Simulation summary

## AlGa<sub>4</sub>RhY (P4/mmm, #123)
r2SCAN meta-GGA results
reflectance (450 nm): 49 %
reflectance (550 nm): 58 %
reflectance (633 nm): 57 %
reflectance (650 nm): 56 %